DFT results

At the r²SCAN+rVV10 level, the reaction toluidine → C7H8N* + H* (by N-H scission; toluidine = p-toluidine) on clean (110) surface of molybdenum (1.12 nm² supercell) shows an atoms-in-molecules (AIM) charge of the reacting Mo atom at the transition state of 0.26 e, an atoms-in-molecules (AIM) charge of the reacting N atom at the transition state of -1.16 e and an atoms-in-molecules (AIM) charge of the reacting H atom at the transition state of -0.01 e.

At the r²SCAN+rVV10 level, the reaction MoO2Cl2 → MoOCl2* + O* at a full inhibitor layer of pyridine (bound by pyridine → C5H4N* + ½ H2; 4.7 per nm²), less one molecule per cell, on clean (110) surface of tungsten (1.48 nm² supercell) (remark: the inhibitors move aside, over an unknown barrier) shows an atoms-in-molecules (AIM) charge of the reacting Mo atom at the transition state of 1.03 e and an atoms-in-molecules (AIM) charge of the reacting O atom at the transition state of -1.10 e.

According to r²SCAN+rVV10, the reaction O-H* + MoOCl4 → O-MoOCl3* + HCl at a full inhibitor layer of trimethoxy(propyl)silane (bound by Si(nPr)(OMe)3 + H* → SiC5H13O2* + CH4O; 2.8 per nm²), less one molecule per cell, on amorphous SiO2 with 4.1 OH/nm² (1.45 nm² supercell) (remark: one patch of a glass that a learned potential made; the slab has a lower form) has an atoms-in-molecules (AIM) charge of the reacting Mo atom at the transition state of 2.52 e and an atoms-in-molecules (AIM) charge of the reacting Cl atom at the transition state of -0.62 e.

According to r²SCAN+rVV10, the reaction MoO2Cl2 → MoOCl* + O* + Cl* (in which further bonds part too) on clean (0001) surface of ruthenium (1.01 nm² supercell) (remark: the saddle may be that of another motion) has an atoms-in-molecules (AIM) charge of the reacting Mo atom at the transition state of 1.61 e and an atoms-in-molecules (AIM) charge of the reacting O atom at the transition state of -0.91 e.

At the r²SCAN+rVV10 level, the reaction O-H* + MoO2Br2 → O-MoOBr2(OH)* on amorphous HfO2 with 6.7 OH/nm² (1.19 nm² supercell) (remark: one patch of a glass that a learned potential made) shows an atoms-in-molecules (AIM) charge of the reacting Mo atom at the transition state of 2.54 e.

According to r²SCAN+rVV10, the reaction MoF5* + H2 → MoHF4* + HF on amorphous Ta2O5 with 4.7 OH per nm², carrying the product of O-H* + MoF6 → O-MoF5* + HF (1.27 nm² cell) (remark: one patch of a glass that a learned potential made; the precursor's own reaction is doubtful; the slab has a lower form) has an atoms-in-molecules (AIM) charge of the reacting Mo atom at the transition state of 2.97 e and an atoms-in-molecules (AIM) charge of the reacting F atom at the transition state of -0.69 e.

At the r²SCAN+rVV10 level, the reaction MoCl5 → MoCl4* + Cl* at a full inhibitor layer of butylphosphonic acid (bound by BuPO3H2 → PC4H10O3* + H*; 3.8 per nm²), less one molecule per cell, on bare C54-TiSi2(001) (1.57 nm² cell) (remark: an unconfirmed saddle; other bonds change too; the slab has a lower form) shows an atoms-in-molecules (AIM) charge of the reacting Mo atom at the transition state of 1.22 e and an atoms-in-molecules (AIM) charge of the reacting Cl atom at the transition state of -0.73 e.

According to r²SCAN+rVV10, the reaction MoO2Cl* + H2 → MoHO2* + HCl on hydroxylated monoclinic ZrO2(-111), with 4.5 bridging OH per nm², carrying the product of O-H* + MoO2Cl2 → O-MoO2Cl* + HCl (1.33 nm² cell) (remark: the precursor's own reaction is doubtful) has an atoms-in-molecules (AIM) charge of the reacting Mo atom at the transition state of 2.61 e and an atoms-in-molecules (AIM) charge of the reacting Cl atom at the transition state of -0.45 e.